- hafnium silicon selenide (P4/nmm, #129), r2SCAN lattice parameters and atomic positions: r2SCAN + Boltzmann transport with a constant mean free path (remark: this method missed its lab check; so anisotropic that a polycrystal's value can lie far from the mean) ordinary weak-field Hall coefficient at 295 K (negative if electron-like) (field along a) -28.4 ×10⁻¹⁰ m³/C, ordinary weak-field Hall coefficient at 295 K (negative if electron-like) (field along c) 1.58 ×10⁻¹⁰ m³/C, ordinary weak-field Hall coefficient at 295 K (negative if electron-like) (averaged over directions) -18.4 ×10⁻¹⁰ m³/C